Compound & Space group & Case & Theory & Result & experiment \\
\hline
InGaP2 & Cm & (010) surface, thickness t = 6.0 Å & hybrid DFT (HSE06) & calculated min. direct gap 1.392 eV & bulk Ga0.5In0.5P (alloy, F-43m): band gap = 1.9 eV (298 K, direct, random alloy (disordered Ga/In)) \\
SrNiAl2 & R-3m & - & hybrid DFT (HSE06) & density of states within about 0.4 eV of the Fermi energy 0.559 states/eV per atom & - \\
Ba3Pd2Zn4 & C2/m & (110) surface, thickness t = 8.3 Å & r2SCAN+SOC & density of states within about 0.2 eV of the Fermi energy 0.608 states/eV per atom & - \\
Zr2PtSi2 & P4/mbm & (100) surface, thickness t = 9.5 Å & DFT (r2SCAN) & calculated electronic band gap 0.00 eV & - \\